amorphous SiO2 with a surface OH density of 4.1 nm⁻², band of the O-H stretch of weakly hydrogen-bonded OH bonded to Hf and Si (one mode per cell) at the reacting site after the step O-H* + O-Hf(OMe)3* → (O)2Hf(OMe)2* + MeOH (earlier: Hf(OMe)4 monomer binds at O-H and loses OMe as MeOH), 1.5 nm² cell / GGA-PBEsol (remark: not checked against measurements; one small patch, and a learned potential made the glass; the product may have lower forms) / IR intensity per cell with the field normal to the surface 34 km/mol
hydroxylated monoclinic ZrO2(-111), with 2.3 terminal OH, 2.3 bridging OH and 2.3 H2O per nm², reaction O-H* + AlMe2(OiPr) → O-AlMe(OiPr)* + CH4 (first ligand exchange), 1.33 nm² cell / HSE06-D3(BJ)//r²SCAN+rVV10 (remark: r2SCAN+rVV10 missed its lab check on barriers) / E_TS relative to separated reactants -1.94 eV / backward barrier from the adsorbed products 2.36 eV
F on N's site with added H near the interface of Al2O3 on GaN(0001), 0.4 Å into the GaN from interface 1, the Ga face, (0001), of GaN against Al2O3 / HSE06 hybrid DFT (remark: one site in one model) / total spin magnetic moment (q = +3) 0.00 μ_B
antipolar Pbca HfO2 (100) slab in vacuum (6 cation layers), indexed on a 10.0 × 5.2 × 5.0 Å cell, with 1 HCl taken up on each face per 26 Å² cell / PBEsol on r²SCAN+rVV10 geometries (remark: not checked against measurements; the bare film is only metastable) / energy of adsorption on the initially bare film, per HCl (negative when energetically favoured) -1.932 eV
an extra Ni atom in amorphous La2O3, charge +2, mean over cells / r2SCAN meta-GGA (remark: not checked against measurements; a learned potential made the glass; may be too low, as a lower state was found) / diffusion barrier for 10 Å of travel starting at the global-minimum site 2.80 eV
HCOOH(a) → HCOO(a) + H(a) on Ru(10-15) precovered with 1.2 2,4-dimethylpentadienyl/nm², 1.69 nm² cell, dmpd: 2,4-dimethylpentadienyl / harmonic transition-state theory on RPBE//rev-vdW-DF2 / log10 k_fwd (s⁻¹) at 200 °C 13.0 / log10 k_fwd (s⁻¹) at 300 °C 13.1 / log10 k_fwd (s⁻¹) at 400 °C 13.1 / log10 of the backward rate constant in site⁻¹ s⁻¹ at 300 °C and unit coverages -0.1
(100) silicon substrate, originally bare with buckled dimers in a p(2×2) pattern, that has taken up 5.1 × 10¹⁴ HCl/cm², recoil ejection of H from the surface, kick along the outward normal to the H atom, which has 1 H-Si bond to the surface and lies 0.81 Å below the highest atom, 1.18 nm² cell at 0 K, one trajectory after a recoil of 3.906 eV / r²SCAN molecular dynamics / outward normal displacement of H at t = 2.05 fs 0.53 Å / outward normal displacement of H at t = 4.59 fs 1.05 Å / outward normal displacement of H at t = 8.18 fs 1.52 Å / outward normal displacement of H at t = 14.9 fs 2.01 Å / outward normal displacement of H at t = 49.8 fs 2.51 Å / outward normal displacement of H at t = 73.58 fs 3.06 Å
bare (10-10) face of beta-Si3N4, surface N atom (bonded to 3 Si; 2.1 Å below the adsorbate-free surface's top heavy atom) beside intact adsorbed acetic acid, coverage 0.76 per nm² / r²SCAN on r²SCAN+rVV10 geometries (remark: at best metastable, as a reacted form is lower; a bond of the surface opens) / Q_Bader of N (ground state) -2.32 e / atoms-in-molecules (AIM) charge on N with the core vacancy present and its charge counted -1.73 e